* ordered Hf$_{0.75}$Zr$_{0.25}$O$_2$ in P$\bar{4}$m2, (001) plane strained biaxially by -2%: r²SCAN electron effective mass 1.20 electron masses
* C9H6CrO3 in P21/m, at 1 GPa: rVV10 electron effective mass 2.47 electron masses
* Li$_2$CrBr$_4$ in C2/m, (010) plane strained biaxially by +1.6%: GGA-PBEsol electron effective mass 1.18 electron masses
* zinc-blende Si$_{0.5}$Ge$_{0.5}$: GFN1-xTB (tight binding) electron effective mass 0.31 electron masses